First-principles data

HSEsol run on Sc2SeTe2, sheet (remark: doubtful) finished: electron affinity = 4.51 eV
GGA-PBEsol run on GeSb₂SeTe₃, isolated sheet, +4% biaxial strain in its plane (remark: doubtful) finished: electron affinity = 4.54 eV
r2SCAN meta-GGA run on PbI₂, isolated sheet finished: electron affinity = 3.75 eV
DFT-LDA run on ordered Sn₀.₃₇₅Ge₀.₆₂₅S₀.₅Se₀.₅, isolated sheet, +3% biaxial strain in its plane (remark: doubtful) finished: electron affinity = 4.13 eV
GGA-PBE run on BiSbSe₃, isolated sheet finished: electron affinity = 5.08 eV
r2SCAN meta-GGA run on In6TeSSe4, sheet, +1.6% uniaxial strain in its plane, at right angles to a shortest lattice vector (remark: doubtful) finished: electron affinity = 4.25 eV
r2SCAN+D3(BJ) run on ordered BiSbTe₁.₅Se₁.₅, isolated sheet, -0.8% biaxial strain in its plane finished: electron affinity = 4.74 eV
GGA-PBE run on BiSbTe3, sheet finished: electron affinity = 4.45 eV
RPBE run on ordered W₀.₅Mo₀.₅Se₁.₅Te₀.₅, isolated sheet, +0.75% uniaxial strain in its plane, at right angles to a shortest lattice vector (remark: doubtful) finished: electron affinity = 3.89 eV
r2SCAN meta-GGA run on Bi₂Te₃, isolated sheet, -1% biaxial strain in its plane finished: electron affinity = 4.07 eV
optB88-vdW run on ordered W₀.₅Mo₀.₅S₁.₂₅Se₀.₇₅, isolated sheet, +1.2% uniaxial strain in its plane, at right angles to a shortest lattice vector (remark: doubtful) finished: electron affinity = 3.84 eV
GGA-PBE run on GeSe, isolated sheet finished: electron affinity = 3.39 eV
HSE06 hybrid DFT run on ScGe₂SbS₅, isolated sheet, +2% uniaxial strain along a shortest lattice vector (remark: doubtful) finished: electron affinity = 5.70 eV
WC run on HfZrS2Se2, sheet finished: electron affinity = 5.34 eV
GGA-PBEsol run on WSeTe, isolated sheet (remark: doubtful) finished: electron affinity = 3.87 eV
GGA-PBEsol run on GeBi2Te4, sheet (remark: doubtful) finished: electron affinity = 4.43 eV